{"formula": "wurtzite GaN", "case": "under biaxial strain of -2.25% in the (0001) plane, other dimensions fixed", "xc": "AM05", "energy relative to the unstrained cell [meV/atom]": 18.08, "mean in-plane stress, positive in tension [GPa]": -11.65}
{"formula": "C", "sg": "Fd-3m, cubic", "case": "(001) plane strained biaxially by +1.6%", "xc": "GFN1-xTB (tight binding)", "energy relative to the unstrained cell [meV/atom]": 10.36, "mean in-plane stress, positive in tension [GPa]": 18.24}
{"formula": "alpha-quartz SiO2", "sg": "P3121", "case": "+1.5% biaxial strain in the (0001) plane", "xc": "DFT (PBEsol)", "energy relative to the unstrained cell [meV/atom]": 0.798, "mean in-plane stress, positive in tension [GPa]": 1.047}
{"formula": "Al2AsSb", "sg": "P-4m2, tetragonal", "case": "(001) plane strained biaxially by +2%", "xc": "rSCAN", "energy relative to the unstrained cell [meV/atom]": 6.340, "mean in-plane stress, positive in tension [GPa]": 1.918}
{"formula": "perovskite KMgF3", "sg": "Pm-3m", "case": "+0.8% biaxial strain in the (001) plane", "xc": "DFT (PBEsol)", "energy relative to the unstrained cell [meV/atom]": 0.416, "mean in-plane stress, positive in tension [GPa]": 1.205}
{"formula": "B1 ZrC", "case": "-1.5% [110] uniaxial strain", "xc": "MACE-MPA-0 (machine-learned potential)", "energy relative to the unstrained cell [meV/atom]": 4.475, "uniaxial stress, positive in tension [GPa]": -7.286}
{"formula": "2H-SnS2", "sg": "P-3m1, trigonal", "case": "under biaxial strain of +1% in the (0001) plane, other dimensions fixed", "xc": "PET-OMat-S+D3(BJ) (machine-learned potential)", "energy relative to the unstrained cell [meV/atom]": 2.167, "mean in-plane stress, positive in tension [GPa]": 1.503}
{"formula": "MgZnO2", "sg": "P-6m2, hexagonal", "case": "under biaxial strain of +2% in the (0001) plane, other dimensions fixed", "xc": "PET-MAD-S 1.6 (machine-learned potential)", "energy relative to the unstrained cell [meV/atom]": 8.658, "mean in-plane stress, positive in tension [GPa]": 5.916}
{"formula": "Au5Sn", "sg": "R32, rhombohedral", "case": "+2.4% [0001] uniaxial strain", "xc": "MACE-MPA-0 (machine-learned potential)", "energy relative to the unstrained cell [meV/atom]": 0.897, "uniaxial stress, positive in tension [GPa]": 0.602}
{"formula": "zinc-blende GaSb", "case": "+3% strain along [001], no Poisson relaxation", "xc": "PW91", "energy relative to the unstrained cell [meV/atom]": 5.544, "uniaxial stress, positive in tension [GPa]": 2.141}
{"formula": "AlB2N2P", "sg": "P3m1, trigonal", "case": "(0001) plane strained biaxially by -2%", "xc": "DFT-LDA", "energy relative to the unstrained cell [meV/atom]": 11.40, "mean in-plane stress, positive in tension [GPa]": -9.793}
{"formula": "rock-salt CaS", "case": "(001) plane strained biaxially by +1.6%", "xc": "PBE+D3(BJ)", "energy relative to the unstrained cell [meV/atom]": 4.866, "mean in-plane stress, positive in tension [GPa]": 2.290}